We ran r2SCAN on an In atom (neighbours O at 2.09, 2.11, 2.13, 2.16 and 2.27 Å; nearest metal Ga at 2.94 Å; 3.9 Å from the defect) at an O vacancy (charge +1; the missing O was bonded to 2 Ga and 1 Zn; nearest metals Ga at 1.5 Å, Ga at 1.6 Å, Zn at 3.0 Å, Zn at 3.1 Å and Zn at 3.5 Å) in amorphous In-Ga-Zn oxide (In:Ga:Zn = 1:3:6) (remark: a learned potential made the glass; this form is never the stable one in HSE06) and found that its s-orbital spin population in the atom's PAW sphere is 0.005 electrons, its p-projected spin density integrated over the atomic PAW sphere is 0.002 electrons and its d-projected spin population within the atomic PAW sphere is 0.001 electrons. We ran r²SCAN+rVV10 on the 8-formula-unit perovskite CaTiO3 cell containing 2 N in place of O and 1 vacant O site (lowest arrangement found, stress-free, space group P1, pseudocubic axes a ≤ b ≤ c) (remark: not checked against measurements; includes local shifts around the defects) and found that its avg. Ti polar shift ∥ a is 0.014 angstrom, its average Ti polar off-centering along b is 0.034 angstrom and its average Ti polar off-centering along c is 0.031 angstrom. We ran HSE06 on r²SCAN geometries on an O atom (bonded to 2 In and 2 Zn; 2.98 Å from the defect) at an O vacancy holding two H (charge +2; as one H on metal and a hydroxyl; the missing O was bonded to 2 In, 1 Ga and 1 Zn; nearest metals Ga at 1.9 Å, In at 2.2 Å, In at 2.6 Å, Zn at 2.6 Å and Zn at 3.5 Å) in low-density amorphous InGaZnO4 (4.75 g/cm³) (remark: such values missed their lab check; a learned potential made the glass) and found that its oxygen-17 quadrupolar coupling C_Q is -2.48 MHz. We ran scalar-relativistic MP2 on an isolated N⁰–Te⁰ atom pair (lowest electronic state found, relative to the separate atoms) (remark: not checked against measurements) and found that its interatomic potential energy U(r) at r = 1 Å is 66.23 eV, its interatomic potential energy U(r) at r = 1.1 Å is 39.81 eV, its interatomic potential energy U(r) at r = 1.2 Å is 22.50 eV, its interatomic potential energy U(r) at r = 1.3 Å is 11.51 eV, its interatomic potential energy U(r) at r = 1.4 Å is 4.788 eV and its interatomic potential energy U(r) at r = 1.5 Å is 1.174 eV. When the decomposition SiHF2* → SiHF* + F* over Si-terminated IrSi(011), indexed with b < a < c is calculated with rev-vdW-DF2 (remark: this method missed its lab check; the saddle has no imaginary mode on a rigid slab; the barrier may be far too high, as the path may not begin at the reactant's lowest pose), the barrier height from the adsorbed reactant to the transition state is 0.34 eV. We ran a mean-field microkinetic model on RPBE//rev-vdW-DF2 (worse than guessing on published processes) on thermal ALD of IrAl on Al/Ir-terminated IrAl(110) from Ir(CH2CHCH2)(CO)3, then AlI3, then H2 (doses: 10 Pa for 2 s then 100 Pa for 10 s then 100 Pa for 10 s, with 5 s purges) (remark: this model missed its lab check; growth from the precursor alone may be false; the model has no sink for the precursor's carbon, so any that stays limits growth; self-limited growth) and found that its net growth per cycle (GPC) of Al at 200 °C is 1.5 atoms/nm², its net growth per cycle (GPC) of Ir at 200 °C is 1.5 atoms/nm², its net growth per cycle (GPC) of Al at 300 °C is 4.0 atoms/nm² and its net growth per cycle (GPC) of Ir at 300 °C is 4.0 atoms/nm². When the gas-phase reaction AlH2(SiMe3) → AlH + SiHMe3 is calculated with PBE0-D3(BJ) (remark: not checked against measurements), the 298 K reaction enthalpy is 109.4 kJ/mol and the reaction entropy at 298 K and 1 bar is 112 J/(mol K). When an O atom (bonded to 4 Ga; 3.75 Å from the defect) at interstitial H (charge -1; as a hydroxyl; nearest metals Ga at 2.4 Å, Ga at 2.4 Å, Ga at 2.5 Å, Ga at 2.8 Å and Ga at 3.2 Å) in amorphous Ga2O3 is calculated with r2SCAN (remark: such values missed their lab check; a learned potential made the glass; metals trap two of the electrons, and in HSE06 such forms are almost never as stable as charge +1; includes a lasting rearrangement of the glass; the sign means little, as η is near 1), the oxygen-17 quadrupolar coupling C_Q is 2.94 MHz and the ηQ is 0.90. When the gas-phase dissociative ionization e⁻ + Mo(EtCp)(NO) → Mo(EtCp) + NO⁺ + 2 e⁻ is calculated with B2GP-PLYP-D3(BJ)//ωB97X-D3(BJ) (remark: not checked against measurements; a ground state's spin is unsure; spin-contaminated), the thermodynamic threshold (T = 0 K) is 12.71 eV. When the reaction [C4H11O3Si]* + Mo(CO)6 → [C4H11O3Si]Mo(CO)5* + CO at a full inhibitor layer of butyltrihydroxysilane (bound by Si(nBu)(OH)3 → SiC4H11O3* + ½ H2; 5.4 per nm²), less one molecule per cell, on clean (110) surface of tungsten (1.48 nm² cell) is calculated with r²SCAN+rVV10 (remark: not checked against measurements; the reference layer relaxed to a lower form; the separated products may be too high), the reaction energy from the separated reactants to the separated products is 1.38 eV. We ran r²SCAN on PBEsol geometries on randomly distributed Si_Ni substitutional defects in nickel monosilicide in Pnma (12.0 per 100 lattice sites, or 24% of the Ni sites) (remark: many defects may have changed form on relaxing; a cell changed shape, which a film might not allow) and found that its approximate Ni share of the projected DOS at the Fermi level is 70 % and its approximate Si share of the projected DOS at the Fermi level is 30 %. We ran r2SCAN on Mo2GaC MAX phase in P6_3/mmc (r2SCAN structure) and found that its average Fermi velocity is 5.20 ×10⁵ m/s. We ran ωB97M(2)//PBE0-D3(BJ) on the gas-phase reaction GeH3(hmds) → GeH2 + SiMe3(NHSiMe3) (hmds: bis(trimethylsilyl)amido) (remark: not checked against measurements) and found that its 298 K reaction enthalpy is 160.6 kJ/mol. We ran r²SCAN ΔSCF on r²SCAN+rVV10 geometries on a Hf atom (in C8H21HfN2O2; bonded to O and 2 N, and to 2 O of the surface) of the adsorbed product of the step O-Hf(NEtMe)3* + glycol → O-Hf(NEtMe)2(OCH2CH2OH)* + HNEtMe (earlier: Hf(NEtMe)4 binds at O-H and loses NEtMe as HNEtMe) on silanol-terminated SiO2 (α-cristobalite, (101) face) with 4.9 single ≡Si–OH sites per nm² (coverage 0.61 per nm²) (remark: its lab check passed, but had no case like this; its calibration, in a metal, may not carry over; the product may have lower forms; less sure for a transition metal in a compound) and found that its Hf 4f7/2 XPS binding energy referred to the vacuum level of the surface before adsorption and calibrated to a single measured peak is 21.39 eV. When the gas-phase dissociative electron attachment e⁻ + Mg(allyl)2 → Mg(allyl) + allyl⁻ is calculated with CCSD(T)//ωB97X-D3(BJ) (remark: not checked against measurements), the thermodynamic threshold (T = 0 K) is 1.76 eV. We ran r²SCAN+rVV10 on the reaction N-H* + HfCpCl3 → N-HfCl3* + CpH (HfCpCl3 = trichloro(cyclopentadienyl)hafnium) on NH2/NH3-terminated AlN(0001), with NH2 on 3/4 and NH3 on 1/4 of the topmost Al atoms (1.00 nm² cell) (remark: this method missed its lab check on barriers; the polar slab has an unscreened field; the saddle may be that of another motion) and found that its ETS − EIS, with the adsorbed state as initial state (IS) is 1.55 eV and its ΔETS (vs. separated reactants) is 0.90 eV. When Ni on Si's site in diamond cubic Si in Fd-3m (net spin 0 μB at charge 0 and 1 μB at charge -1) is calculated with r2SCAN (remark: the spin is unsure; this method missed its lab check), the (0/-) CTL above the VBM is 0.48 eV and the (0/-) CTL below the CBM is 0.30 eV. Experimentally, Si (Fd-3m) has a defect level above the valence band of 0.21 eV (for Ni, acceptor, defect configuration uncertain, Hall effect or DLTS) and a defect level below the conduction band of 0.41 eV (for Ni, acceptor, substitutional). When an F atom (bonded to C; one of 4 alike) of intact adsorbed hexafluoroacetylacetone (enol) on bare (0001) surface of α-Al2O3 (coverage 0.73 per nm²) is calculated with r²SCAN ΔSCF on r²SCAN+rVV10 geometries (remark: its lab check passed, but had no case like this; at best metastable, as a reacted form is lower; a bond of the surface opens), the F 1s XPS binding energy referred to the vacuum level of the surface before adsorption and calibrated to a single measured peak is 694.16 eV. We ran r²SCAN ΔSCF on r²SCAN+rVV10 geometries on an O atom (bonded to Ru) of intact adsorbed RuO4 on pristine molybdenum (110) substrate (coverage 0.89 per nm²) (remark: not checked against measurements; partly dissociated, with a bond stretched by over 18%; at best metastable, as a reacted form is lower) and found that its initial-state O 1s chemical shift referenced to Ru-bonded O in the free RuO4 molecule, after adding the surface's pre-adsorption work function is -1.10 eV. When adsorbed SiFI3 on the Si termination of C49-TiSi2(021) (indexed with a < c < b) is calculated with r²SCAN+rVV10//rev-vdW-DF2 (remark: the same calculation in rev-vdW-DF2 missed its lab check; some starts fell apart, so it may be short-lived), the adsorbate binding energy (negative = attractive) is -0.58 eV and the ΔE_form (ref. HF(g), SiH4(g), HI(g), H2(g)) is -3.90 eV. When migration of the oxygen interstitial in iridium in Fm-3m (at the highest saddle for diffusion in three dimensions, O next to 6 Ir) is calculated with r2SCAN, the lower local-mode energy ħω_⊥ of oxygen transverse to the path (frozen host) is 77 meV and the upper local-mode energy ħω_⊥ of oxygen transverse to the path (frozen host) is 77 meV. We ran r²SCAN ΔSCF on r²SCAN+rVV10 geometries on a surface Hf atom (bonded to 6 O, and to C of the adsorbate; 1.6 Å below the adsorbate-free surface's top heavy atom) beside intact adsorbed (2,4-dimethylpentadienyl)(ethylcyclopentadienyl)ruthenium on hydroxylated monoclinic HfO2(-111) surface (2.3 terminal OH/nm², 2.3 bridging OH/nm²) (coverage 0.76 per nm²) (remark: its lab check passed, but had no case like this; its calibration, in a metal, may not carry over; less sure for a transition metal in a compound) and found that its Hf 4f7/2 XPS binding energy referred to the vacuum level of the surface before adsorption and calibrated to a single measured peak is 21.48 eV. When the reaction Ti* + 4 F* + 2 CH4(g) → Ti vacancy + TiF2(CH3)2(g) + 2 HF(g) at a top Ti atom (originally bonded to 4 O and 2 F) on fluorinated anatase TiO2(101), with 10.3 F per nm² (1.16 nm² cell) is calculated with ωB97M-V//r²SCAN+rVV10 (remark: r2SCAN+rVV10 missed its lab check on which materials etch), the net reaction energy per atom removed is 7.72 eV. We ran rev-vdW-DF2 on the reaction N(CH3)2* + N2H4* → HN(CH3)2* + NH2NH* on Mo/N-terminated β-Mo2N(001) and found that its length of the breaking N-H bond in the transition state is 1.20 angstrom, its TS N···H distance (bond formation) is 1.44 angstrom, its imaginary frequency of the transition state (magnitude, rigid slab) is 504 cm⁻¹ and its net Bader charge on the adsorbate in the activated complex is -0.49 e.